Computed values

crystal; space group; system; method; remark; result
Rh3Y2Si; R-3m, No. 166; neutral vacancy on the Y sublattice, 24-site supercell, all Δμ = 0 relative to the elemental phases; DFT (r2SCAN); -; formation energy 1.99 eV
AgPdSc2; Fm-3m, No. 225; neutral Sc on the Pd site, 32-site supercell, all Δμ = 0 relative to the elemental phases; hybrid DFT (HSE06); doubtful: it includes the strain energy of another functional's geometry; formation energy 2.90 eV
Mo5Ta2; I4/mmm, No. 139; -; DFT (PBEsol); without LO-TO splitting; top zone-centre optical mode 269 cm⁻¹
chalcopyrite SnZnP2; I-42d, No. 122; Mo dopant on a Zn site, 1-in-8 replacement; MS2; doubtful: it includes the strain energy of another functional's geometry; substitution energy E_sub 2.12 eV
(11-20)-oriented GaTi4GeN2 surface; P-6m2, No. 187; 6.0 Å slab; DFT (r2SCAN); -; surface energy per unit area 2.06 J m⁻²
ScZrGa4; Imm2; -; hybrid DFT (HSE06); doubtful: it includes the strain energy of another functional's geometry; enthalpy of formation -0.64 eV/atom
WTl2Cl4Br2; C2/m, No. 12; neutral Cl on the Br site, 36-site supercell, all Δμ = 0 relative to the elemental phases; r2SCAN+SOC; doubtful: it includes the strain energy of another functional's geometry; formation energy -0.36 eV
Ta2VO6; C2/m; -; hybrid DFT (HSE06); -; calculated band gap 2.56 eV
LaB2C6; P6/mmm; -; WC; doubtful: the cell and its end members may not have kept one structure; enthalpy of mixing ΔH_mix from the P6/mmm end members LaC8 and LaB8 -285.8 meV per atom
SnY2C; P6_3/mmc, No. 194; -; vdW-DF3-opt1; doubtful: it includes the strain energy of another functional's geometry; enthalpy of formation -0.66 eV/atom
Zn6Au4Sr; P-6m2, No. 187; neutral Zn on the Au site (8-fold site), 33-site supercell, all Δμ = 0 relative to the elemental phases; DFT (PBEsol); -; formation energy 0.59 eV
Zn2Mg2CsAs3; P-4m2, No. 115; Sr dopant on a Cs site, 1-in-4 replacement; hybrid DFT (HSE06); doubtful: it includes the strain energy of another functional's geometry; substitution energy E_sub 0.57 eV